Simulation summary

Calculations on Mg₂CuGa₆ (C2/m) with r2SCAN meta-GGA yield an incompressibility of 69 GPa.
Calculations on KPuSe₂ (R3̄m) with r2SCAN+rVV10 yield a V/N of 30 A^3/atom.